Computed values

Compound	Symmetry	Method	Magnetic moment [μB/atom]
LiYB	Cmcm	r2SCAN	0.00